DFT results

Formula, Symmetry, System, Theory, Remark, Result
MoSi2, I4/mmm, "cleavage on the (110) plane, C11b structure, cleaved between layers 2.26 Å apart, both surfaces terminated by Mo and Si", DFT-r2SCAN, -, rigid separation energy (at a rigid opening of 0.15 Å) 0.167 J/m²; rigid separation energy (at a rigid opening of 0.3 Å) 0.562 J/m²; rigid separation energy (at a rigid opening of 0.45 Å) 1.064 J/m²; rigid separation energy (at a rigid opening of 0.53 Å) 1.349 J/m²; rigid separation energy (at a rigid opening of 0.6 Å) 1.598 J/m²; rigid separation energy (at a rigid opening of 0.8 Å) 2.282 J/m²
"fluorinated wurtzite ZnO(10-10), with 11.9 F per nm²", -, "reaction Zn(HCOO)* + F* + HCOOH(g) → Zn(HCOO)2* + HF(g) at a top Zn atom (originally bonded to 4 F and 1 O), 1.34 nm² cell", ωB97M-V//r2SCAN+rVV10, "not checked against measurements; the surface is metastable, as it has a lower form", reaction energy of the ligand's uptake -0.60 eV
adsorbed CH3C(CH2)CH3 on β-phase Mo2N(001) with a mixed Mo–N termination, -, -, RPBE//rev-vdW-DF2, the same calculation in rev-vdW-DF2 missed its lab check, adsorption energy (negative if bound) -0.12 eV; formation energy (against CH4(g) and H2(g)) 3.56 eV
"H/Si0.5Ge0.5(100)-(2×1) with two H per dimer, one on each atom", -, "O atom (bonded to 2 O) of intact adsorbed O3, at a coverage of 0.82/nm²", r2SCAN ΔSCF on r2SCAN+rVV10 geometries, "one random arrangement of the alloy; at best metastable, as a reacted form is lower; a bond of the surface opens; less sure, as electrons probably drifted into a level that the hole pulls down", "core-level O 1s binding energy (from the vacuum level of the adsorbate-free surface, calibrated to one measured line) 538.24 eV"
"PtSi(011) surface reaction cyclo[C(CH3)(SiCl)CHCHCHCH]* → cyclo[C(CH3)(Si)CHCHCHCH]* + Cl* (silicon termination, unit cell with b < a < c)", -, -, harmonic transition-state theory on r2SCAN+rVV10//rev-vdW-DF2, the same calculation in rev-vdW-DF2 missed its lab check on barriers; the surface itself rearranges, log10 of the forward rate constant in s⁻¹ (200 °C) 9.4; log10 of the forward rate constant in s⁻¹ (300 °C) 10.0; log10 of the forward rate constant in s⁻¹ (400 °C) 10.4
YRu2Si2, I4/mmm, "(111)-oriented single crystal, current in the (111) plane at 90° to [1-10], completely diffuse boundary scattering at the surfaces", r2SCAN + a Boltzmann size-effect model, not checked against measurements; its bulk resistivity comes from a calculation that missed its lab check, square-wire resistivity at 295 K (5 nm wide) 30.0 μΩ cm; square-wire resistivity at 295 K (10 nm wide) 20.5 μΩ cm; square-wire resistivity at 295 K (20 nm wide) 15.8 μΩ cm
C substituting for Si at the Σ11 (113)[1-10] symmetric tilt grain boundary in fluorite CoSi2, -, one solute atom per 0.94 nm², RPBE, not checked against measurements; the fracture surfaces are metastable, Rice-Wang change in the work of separation per solute atom (negative if embrittling) (solute at its most stable site on either fracture surface) -0.44 eV
the reaction CO* → C* + O* on Co(0001), -, -, harmonic transition-state theory on RPBE//rev-vdW-DF2, -, "log10 of the forward rate constant in s⁻¹ (200 °C) -15.5; log10 of the forward rate constant in s⁻¹ (300 °C) -10.7; log10 of the forward rate constant in s⁻¹ (400 °C) -7.3; log10 of the backward rate constant in s⁻¹ (300 °C, per site at unit coverages) -1.0; log10 of the reaction probability per collision from the gas (300 °C) -16.0"
a free-standing (011) film of 8 cation layers cut from polar orthorhombic (Pca21) Hf0.5Zr0.5O2, -, "polar axis c, Hf and Zr in alternate planes, with 1 × (O²⁻ added on the positive face and O²⁻ taken off on the negative face) per 37 Å² cell", HSE06 on r2SCAN+rVV10 geometries, not checked against measurements; it may have no barrier to the lower form; only metastable; the k-mesh can miss a band edge, "electron affinity (from the bulk band edge, polarization's positive face) 2.24 eV; electron affinity (from the bulk band edge, polarization's negative face) 0.64 eV"
aq. reaction producing H2 + GeHF(OH)(GeH3) from HF + GeH2(OH)(GeH3), -, "1 molar in pure water, molecules treated as undissociated, explicit solvent omitted", r2SCAN-D4/SMD//B3LYP-D4, checked against only a few measurements; the continuum hydrates HF too weakly, Gibbs energy of reaction at 25 °C -58.4 kJ/mol
H_i near the interfaces of HfO2 with a SiO2 interlayer on Si(001), -, "0.2 Å into Si from interface 1, upper Si(001)/SiO2 interface, 2 Si bonds at q = +1, 1 Si bonds at q = -1", DFT-HSE06, one site in one model, "net spin moment (charge state +1) 0.00 μB; length of the H atom's shortest bond, to Si (charge state +1) 1.653 Å; intrinsic atomic orbital (IAO) charge of the H atom (charge state +1) -0.16 e"
InO⁺ (weakly bound cluster of fragments) + OH + 2e⁻ product channel of electron collisions with InO(OH) in the gas phase, -, -, r2SCAN-D4//ωB97X-D3(BJ), not checked against measurements, thermochemical threshold energy at 0 K 12.15 eV